Simulation summary

Crystal  Symmetry  Case  Theory  Remark  Result
baddeleyite (zirconia)  -  Nb-Si pair (Nb_Zr–Si_Zr), defect charge +1, C1 point symmetry  r²SCAN  -  average Si–O bond length over 3 bonds to the defect Si 1.659 angstrom; net integrated spin magnetization 0 Bohr magnetons
wurtzite-phase Al0.67Sc0.33N(0001) layer between two platinum (111) contacts held at the same potential  -  8 cation planes thick, ordered alloy with zigzag chains of the rarer cation, fcc Pt strained to fit the film, abrupt single-domain model, with Sc in place of all the outermost cations at its top interface, polarized away from the top interface, at the interface that the polarization points toward  r2SCAN+rVV10  not checked against measurements  areal density of contacts between aluminum in the film and platinum in the electrode 10.9 per nm²; minimum distance between Al in the film and Pt in the electrode 2.52 angstrom; mean contact distance between the film's aluminum and the electrode's platinum atoms 2.69 angstrom; areal density of contacts between scandium in the film and platinum in the electrode 14.5 per nm²; minimum distance between Sc in the film and Pt in the electrode 2.70 angstrom; mean contact distance between the film's scandium and the electrode's platinum atoms 3.15 angstrom
HZO (HfZrO4)  P-1  Al in an interstitial position (Al_i), ordered phase of the alloy  r2SCAN with HSE06 band edges  a lower state may be missing; a charge may not be stable; the host's gap may be too narrow  transition level ε(+1/0) measured from the VBM 4.88 eV; transition level ε(+1/0) measured down from the CBM 0.49 eV
reactant complex of the gas-phase silylation Cu(acac)2 + SiHCl3 → Cu(SiCl3)(acac) + Hacac  -  doublet; Hacac: acetylacetone (enol), acac: acetylacetonate  PW6B95-D3(BJ)//ωB97X-D3(BJ)  not checked against measurements  relative enthalpy at 298 K (vs. separated reactants) -26.8 kJ mol⁻¹
non-crystalline In–Ga–Zn oxide with [In]:[Ga]:[Zn] = 1:2:1  -  O atom (bonded to 1 In and 2 Ga; to 2 Ga without the defect; 2.86 Å from the defect) at an O vacancy holding one H (charge +1; as H on metal; the missing O was bonded to 1 In and 2 Zn; nearest metals Zn at 1.9 Å, In at 1.9 Å, Zn at 1.9 Å, Ga at 3.5 Å and Ga at 3.7 Å)  HSE06 on r2SCAN geometries  such values missed their lab check; a learned potential made the glass; includes a lasting rearrangement of the glass  ¹⁷O quadrupole coupling constant (C_Q) 4.90 MHz
Ru segregant at the coincidence interface between Ir(111) and β-Si3N4(0001)  -  Γ = 1/1.60 atoms/nm², 25:3 interface supercell, twisted by 30°, Si3N4 lattice strained 3.2% and 3.2%  PBEsol  not checked against measurements; an idealized interface, with no sites tried inside the Si3N4  min E_seg vs. substitutional solute in bulk Ir (E_seg < 0: segregation favored) -0.07 eV
amorphous Ga-Zn oxide (Ga:Zn = 5:1)  -  O atom (bonded to 2 Ga and 1 Zn; 3.60 Å from the defect) at an O vacancy (charge +2; the missing O was bonded to 3 Ga; nearest metals Ga at 1.9 Å, Ga at 2.8 Å, Ga at 2.9 Å, Ga at 3.1 Å and Ga at 3.6 Å)  HSE06 on r2SCAN geometries  such values missed their lab check; a learned potential made the glass; includes a lasting rearrangement of the glass  ¹⁷O quadrupole coupling constant (C_Q) 5.16 MHz
the reaction CH3OH* → CH3O* + H* on Mo(110) precovered with 3.6 PF3 per nm²  -  1.12 nm² cell  optB88-vdW//rev-vdW-DF2  not checked against measurements  ΔE of reaction with adsorbates at infinite separation -1.36 eV
normal-density amorphous SiO2 generated by bond switching  -  one Cl2 molecule, at one cell's bottleneck, in a ring of 7 Si and 7 O atoms, centred 2.54 Å from the nearest atom of the undisturbed glass, closest contact Cl to O 2.61 Å  r2SCAN+rVV10  not checked against measurements; the glass is a bond-switching model  ETS − E_gas for permeation (TS: highest point of the easiest path through the glass, gas: free-gas reference state) 1.27 eV; percolation barrier for diffusion through the glass, measured from the deepest site 1.85 eV; zero-point contribution to the permeation barrier 0.05 eV
slab model of the monoclinic ZrO2 (001) surface (P21/c, free-standing, 6 cation layers)  -  unpassivated slab, 2×1 in-plane supercell, 1 Y in place of Zr and 1 H interstitial per 54 Å², dopants in the outermost cation plane  r2SCAN+rVV10  not checked against measurements  solution energy, taking up bixbyite Y2O3 and H2O and giving off monoclinic ZrO2 -1.513 eV per Y; change in vacuum-level offset upon doping (face nearer the dopants minus far face) -1.22 eV
monoclinic HfO2  P21/c  Si on Hf's site next to a vacancy of O, on the O site with 3 Hf neighbours at a mean 2.08 Å, net spin 0 μB at charge 0 and 1 μB at charge -1  HSE06  one vibration describes it poorly; from an extrapolated curve; such values missed their lab check  HR factor, q = -1, starting at the q = 0 geometry 54
hexagonal titanium diboride (TiB2)  P6/mmm  F bound to the Ti vacancy, F coordinated by 1 B, vacancy formation energy included, F referenced to F2 gas and removed Ti to elemental Ti  PBEsol on rescaled r2SCAN geometries  not checked against measurements  dissolution energy neglecting zero-point vibrations 6.27 eV; solution energy including r2SCAN zero-point energy 6.31 eV
Ga/P co-doped tetragonal Hf0.5Zr0.5O2 (P42/nmc) with 6.25% Ga and 6.25% P on the cation sites  -  stress-free, Hf14Zr14Ga2P2O64 SQS supercell, one configuration  HSE06  not checked against measurements; the tetragonal cell is distorted, and is tetragonal only on average  shortest lattice parameter of the pseudocubic cell 5.048 angstrom; middle pseudocubic lattice parameter 5.078 angstrom; longest pseudocubic axis 5.208 angstrom
C14 YOs2  P63/mmc  -  LAK  not checked against measurements; the lattice has imaginary phonons at 295 K in one or more functionals  Sharvin conductance per unit area through the (0001) plane 0.778 ×10¹⁵ S/m²; Sharvin conductance per unit area through the (10-10) plane 0.595 ×10¹⁵ S/m²; Sharvin conductance per unit area through the (11-20) plane 0.605 ×10¹⁵ S/m²; Sharvin conductance per unit area through the (10-11) plane 0.693 ×10¹⁵ S/m²; orientation-averaged ballistic conductance per unit area 0.705 ×10¹⁵ S/m²
pristine Ir(111)  -  ordered monolayer of the phosphonic acid C11H26NO3P (R-PO(OH)2 → RPO3H* + ½ H2, R = 11-aminoundecyl), 4.49 molecules/nm², 2 per cell  rev-vdW-DF2  -  no. of gauche bonds in tails 0 per cell; mean molecule–substrate bond count 2 per molecule; average O(molecule)–Ir(surface) bond distance 2.16 angstrom
reaction MoCp2* → Mo(cyclo[CCHCHCHCH])(Cp)* + H* on Si-terminated hexagonal MoSi2(10-11)  -  -  harmonic transition-state theory on r2SCAN+rVV10//rev-vdW-DF2  the same calculation in rev-vdW-DF2 missed its lab check on barriers; the surface itself rearranges; a lower path, on which other bonds change too, may exist; a much lower path may exist  log10 of the forward rate constant in s⁻¹ at 200 °C -3.0; log10 of the forward rate constant in s⁻¹ at 300 °C 0.1; log10 of the forward rate constant in s⁻¹ at 400 °C 2.3
4-atom Cu nanocluster on the Si(100)-(2×1) surface whose dimer atoms are each terminated by one H  -  adsorption only, no surface reaction  HSE06+D3(BJ)//r2SCAN+rVV10  the same calculation in r2SCAN+rVV10 missed its lab check; an atom lies within the surface; rests on an intact structure that is metastable against reacting with the surface; the flat form isn't level  flat-lying to heaped or upright conversion energy 0.04 eV
bare RuAl(110) surface  -  ordered monolayer of the phosphonic acid C6H2F5O3P (R-PO(OH)2 → RPO3H* + ½ H2, R = pentafluorophenyl), 3.19 molecules/nm², 2 per cell  rev-vdW-DF2  this kind of calculation missed its lab check; r2SCAN+rVV10's magnetism here may be an artefact; such tilts were far too large  mean chain tilt from the substrate normal 34 °
the reaction SiH4* + Cl* → SiH3* + HCl* on Si-terminated IrSi(011) (axes b < a < c) precovered with 8.9 Cl per nm²  -  1.57 nm² cell  optB88-vdW//rev-vdW-DF2  the same calculation in rev-vdW-DF2 missed its lab check on clean surfaces' barriers; DFT didn't follow the whole path  reverse reaction barrier with respect to separately adsorbed products 1.43 eV; coverage-induced shift of the transition-state energy from its clean-surface value, both relative to the gas phase 0.53 eV
t-Hf0.5Zr0.5O2 (space group P42/nmc) with 6.25% of the anion sites occupied by Se  -  stress-free, Hf16Zr16O60Se4 SQS supercell, one configuration  LDA  the same calculation in r2SCAN+rVV10 missed its lab check; the tetragonal cell is distorted, and is tetragonal only on average  relative energy (polar Pca2_1 phase = 0) 41.0 meV per formula unit
loss of one H atom from adsorbed HCHO to the Ru(0001) surface, leaving HCO* and H*, at a CO precoverage of 9.8 per nm²  -  1.02 nm² surface supercell  optB88-vdW//rev-vdW-DF2  not checked against measurements  ΔE of reaction with adsorbates at infinite separation -0.26 eV
cluster of 4 Mn atoms on the bare TiC(100) surface  -  most stable configuration found, no reaction with the surface  PBEsol  the same calculation in r2SCAN+rVV10 missed its lab check  binding energy per atom relative to isolated adatoms (positive = bound) 1.06 eV; energy to remove one atom from the cluster as an isolated adatom 2.07 eV; energy released per atom on forming the adsorbed cluster from free gas-phase atoms (positive if exothermic) 3.52 eV; reaction energy for dissociation into adsorbed fragments of 2 and 2 atoms 2.38 eV
bare Ta(110) surface  -  reaction CCTBA → CO* + C11H10Co2O5* (dissociative adsorption), surface cell area 1.23 nm²  r2SCAN+rVV10  not checked against measurements  pre-reaction adsorption energy, negative when bound -10.34 eV; ΔE_rxn from the separated reactants to the product -10.35 eV
bixbyite indium oxide  -  Ga-Mg pair (Ga_In–Mg_In), charge 0, spin 1/2, on the In site with 6 O at a mean 2.18 Å and the In site with 6 O at a mean 2.19 Å, about C1 symmetry, nucleus: O with 1 Ga at 2.15 Å, 1 Mg at 2.15 Å and 1 In at 2.33 Å, with the most spin  HSE06  a lower, rearranged state exists  isotropic ¹⁷O hyperfine constant A_iso -49.3 MHz; ¹⁷O anisotropic hfi parameter (A∥ − a)/2 -115 MHz; CQ(¹⁷O) -13.2 MHz; asymmetry parameter of the electric-field-gradient (EFG) tensor 0.17; integrated spin magnetization in the atom's Voronoi volume 0.774 electrons; s-orbital spin population in the atom's PAW sphere 0.012 electrons